Compound; Method; Remark; Rate per path of exchange with a surface atom (25 °C) [s⁻¹]; Rate per path of exchange with a surface atom (100 °C) [s⁻¹]; Rate per path of exchange with a surface atom (250 °C) [s⁻¹]; Rate per path of exchange with a surface atom (400 °C) [s⁻¹]
isolated Ni adatom on Au(100); transition-state theory on r2SCAN+rVV10; "this method missed its lab check on barriers; the prefactor is assumed, and may be tenfold off"; 1.6e+08; 1.2e+09; 1.3e+10; 4.8e+10